Crystal; Space group; System; Functional; RI at 589 nm (incl. excitons)
Ca2Si3O8; C2/m; -; HSE06+BSE; 1.832
ordered Ge1.5Si1.5N4; R3; +1.5% (0001) biaxial strain, out-of-plane dimension fixed; G0W0+BSE; 2.276